- diamond cubic Si [Fd3̄m], Mn at a substitutional site, net spin 3 μB at charge 0 and 4 μB at charge -1: HISS (remark: may be a broken-symmetry spin state; the carrier changes its orbital on the way; such barriers missed their lab check, and real ones can be far lower) Marcus-theory energy barrier to electron capture, initial charge 0 0.61 eV, activation barrier for capture of a hole at charge -1, Marcus model 0.87 eV
- monoclinic HfO2 [P21/c], Ir on Hf's site, net spin 1 μB at charge 0 and 0 μB at charge -1: r2SCAN meta-GGA (remark: the host also self-traps holes; such barriers missed their lab check, and real ones can be far lower) activation barrier for capture of a hole at charge -1, Marcus model 0.43 eV
- 4H-SiC, Au interstitial defect, net spin 0 μB at charge +1 and 1 μB at charge 0, in a metastable form at charge +1: HISS (remark: one charge is never the lowest (negative U); such barriers missed their lab check, and real ones can be far lower) Marcus-theory energy barrier to electron capture, initial charge +1 0.10 eV, hole capture barrier Eb (classical, CCD, initial charge state q = 0) 2.25 eV, activation barrier for capture of a hole at charge 0, Marcus model 0.72 eV
- zinc-blende SiGe, Si vacancy neighboring a F interstitial defect, an ordered alloy, net spin 0 μB at charge +1 and 1 μB at charge 0: r2SCAN meta-GGA (remark: the same atoms are lower as another defect; such barriers missed their lab check, and real ones can be far lower) Marcus-theory energy barrier to electron capture, initial charge +1 0.62 eV, hole capture barrier Eb (classical, CCD, initial charge state q = 0) 0.00 eV, activation barrier for capture of a hole at charge 0, Marcus model 0.00 eV
- β-Si3N4 [P63/m], interstitial Ir, net spin 2 μB at charge +1 and 1 μB at charge 0: r2SCAN meta-GGA (remark: other motions may carry the capture; such barriers missed their lab check, and real ones can be far lower) Marcus-theory energy barrier to electron capture, initial charge +1 0.27 eV
- Ga1 In1 O4 Zn1 [P2/m], indium–oxygen divacancy, with its cations ordered, on the In site with 6 O neighbours at a mean 2.19 Å and the O site with 3 In + 1 Zn neighbours at a mean 2.12 Å, net spin 2 μB at charge +1 and 1 μB at charge 0: HSE06 hybrid DFT (remark: one charge is never the lowest (negative U); the carrier changes its orbital on the way; from an extrapolated curve; such barriers missed their lab check, and real ones can be far lower) Marcus-theory energy barrier to electron capture, initial charge +1 0.46 eV, activation barrier for capture of a hole at charge 0, Marcus model 0.11 eV
- wurtzite GaN [P6₃mc], N vacancy neighboring a H interstitial defect, net spin 1 μB at charge +1 and 0 μB at charge 0: DD-r²SCAN (remark: one charge is never the lowest (negative U); such barriers missed their lab check, and real ones can be far lower) Marcus-theory energy barrier to electron capture, initial charge +1 0.01 eV, hole capture barrier Eb (classical, CCD, initial charge state q = 0) 0.60 eV, activation barrier for capture of a hole at charge 0, Marcus model 0.35 eV
- β-Ga2O3 [C2/m], Te on O's site, on the O site with 3 Ga neighbours at a mean 1.91 Å, net spin 1 μB at charge +1 and 0 μB at charge 0: DD-r²SCAN (remark: one charge is never the lowest (negative U); the host also self-traps holes; such barriers missed their lab check, and real ones can be far lower) activation barrier for capture of a hole at charge 0, Marcus model 0.68 eV
- sapphire (Al₂O₃), Ru interstitial defect, net spin 1 μB at charge +3 and 0 μB at charge +2, in a metastable form at charge +2: HISS (remark: such barriers missed their lab check, and real ones can be far lower) activation barrier for capture of a hole at charge +2, Marcus model 0.68 eV
- baddeleyite (ZrO₂), substitutional Rh impurity at the Zr site, net spin 0 μB at charge -1 and 1 μB at charge -2: r2SCAN meta-GGA (remark: one charge is never the lowest (negative U); the carrier changes its orbital on the way; such barriers missed their lab check, and real ones can be far lower) Marcus-theory energy barrier to electron capture, initial charge -1 0.03 eV
- alpha-quartz SiO₂, substitutional Mg impurity at the Si site neighboring a substitutional Sn impurity at the Si site, net spin 1 μB at charge +1 and 0 μB at charge 0: HISS (remark: it has rearranged away from the named sites; the same atoms are lower as another defect; the carrier changes its orbital on the way; such barriers missed their lab check, and real ones can be far lower) activation barrier for capture of a hole at charge 0, Marcus model 0.00 eV
- CuAu-I ordered InGaAs2 [P-4m2], Ir on Ga's site, net spin 0 μB at charge +2 and 1 μB at charge +1: r2SCAN meta-GGA (remark: one charge would lose its carrier to a band; such barriers missed their lab check, and real ones can be far lower) Marcus-theory energy barrier to electron capture, initial charge +2 0.09 eV, hole capture barrier Eb (classical, CCD, initial charge state q = +1) 0.05 eV, activation barrier for capture of a hole at charge +1, Marcus model 0.05 eV
- hexagonal La₂O₃ [P3̄m1], substitutional Mn impurity at the La site, net spin 2 μB at charge +2 and 3 μB at charge +1: HISS (remark: one charge is never the lowest (negative U); the carrier changes its orbital on the way; such barriers missed their lab check, and real ones can be far lower) Marcus-theory energy barrier to electron capture, initial charge +2 1.10 eV
- bixbyite In2O3 [Ia-3], vanadium (V, which isn't a vacancy) on In's site, on the In site with 6 O neighbours at a mean 2.19 Å, net spin 0 μB at charge +2 and 1 μB at charge +1: r2SCAN meta-GGA (remark: the host also self-traps holes; from an extrapolated curve; such barriers missed their lab check, and real ones can be far lower) activation barrier for capture of a hole at charge +1, Marcus model 0.06 eV
- Hf1 O4 Zr1 [Pc], substitutional Mn impurity at the Hf site, net spin 3 μB at charge 0 and 4 μB at charge -1: DD-r²SCAN (remark: such barriers missed their lab check, and real ones can be far lower) Marcus-theory energy barrier to electron capture, initial charge 0 1.32 eV
- diamond-cubic Ge, Ti interstitial defect, net spin 2 μB at charge +2 and 3 μB at charge +1: r2SCAN meta-GGA (remark: one charge would lose its carrier to a band; such barriers missed their lab check, and real ones can be far lower) Marcus-theory energy barrier to electron capture, initial charge +2 0.91 eV, hole capture barrier Eb (classical, CCD, initial charge state q = +1) 0.05 eV, activation barrier for capture of a hole at charge +1, Marcus model 0.05 eV
- zinc-blende ZnS [F4̄3m], substitutional Sn impurity at the Zn site, net spin 0 μB at charge +2 and 1 μB at charge +1: DD-r²SCAN (remark: such barriers missed their lab check, and real ones can be far lower) Marcus-theory energy barrier to electron capture, initial charge +2 0.56 eV, hole capture barrier Eb (classical, CCD, initial charge state q = +1) 0.55 eV, activation barrier for capture of a hole at charge +1, Marcus model 0.40 eV